Task: estimate the PBE result for MnPdCo2 in P4mm.
Answer: electronic DOS in a window of about ±0.2 eV centered on the Fermi energy 1.220 states/eV per atom, spin polarisation near the Fermi level -28.50 % and maximum local spin moment 3.414 Bohr magnetons

Task: estimate the PBE result for hafnium niobium germanide (HfNbGe₄) in No. 22 ((001) biaxial strain, ε = +1.5%).
Answer: electronic DOS in a window of about ±0.2 eV centered on the Fermi energy 0.327 states/eV per atom, elastic strain energy 4.835 meV atom⁻¹ and average in-plane normal stress (+ tensile, − compressive) 3.142 GPa

Q: What does PBEsol give for AgIn in Pm (remark: doubtful: this method may have relaxed the cell to another structure than the given one)?
A: The electronic DOS in a window of about ±0.2 eV centered on the Fermi energy is 0.294 states/eV per atom.

Q: What does LDA give for Hf₂BO in No. 166 (at the lattice parameters of Hf₂CO)?
A: The electronic DOS in a window of about ±0.2 eV centered on the Fermi energy is 0.287 states/eV per atom and the average band velocity magnitude at E_F is 6.887 10⁵ m/s.

Q: What does PBEsol give for scandium gallium carbide (ScGa₃C₃) in No. 187 (at the lattice parameters of ScIn₃C₃)?
A: The electronic DOS in a window of about ±0.2 eV centered on the Fermi energy is 0.571 states/eV per atom.

Task: estimate the PBE result for the Ag-Cu-Sn compound Ag₃Cu₃Sn₂ in No. 6 ((001) biaxial strain, ε = +1.5%).
Answer: electronic DOS in a window of about ±0.2 eV centered on the Fermi energy 0.247 states/eV per atom

Task: estimate the PBEsol result for hafnium iridium nickel silicide (HfIr₂NiSi₄) in No. 6 ((010) biaxial strain, ε = +1.6%).
Answer: electronic DOS in a window of about ±0.2 eV centered on the Fermi energy 0.525 states/eV per atom

Q: What does r2SCAN give for rock-salt LaP in Fm-3m (+3% biaxial strain in the (001) plane) (remark: doubtful)?
A: The electronic DOS in a window of about ±0.2 eV centered on the Fermi energy is 0.053 states/eV per atom.